Ti2NbVSi4 [Pmmm] (-3% biaxial strain in the (010) plane) was studied in PET-OMat-S (machine-learned potential), where its energy relative to the unstrained cell equals 27.33 meV/atom and its mean in-plane stress, positive in tension equals -10.79 GPa.
CrMoSi₃C₅ [R3m, no. 160] was studied in SevenNet-l3i5 (machine-learned potential), where its volume equals 11.0 Å³ per atom.
Zr2Cu2GeSiSb2 [P-4m2] was studied in PET-OMat-S (machine-learned potential), where its formation energy equals -0.41 eV per atom.
Within DFT-PBEsol, Al7P3AsSb3 [Imm2] is found to have a density of 4.448 g/cm³, a mean distance to the nearest neighbour of 2.565 Å, a lattice constant a of 3.692 Å, a lattice constant b of 5.313 Å, a lattice constant c of 27.48 Å and a mean distance from the Al site to its 6 nearest neighbours of 2.705 Å.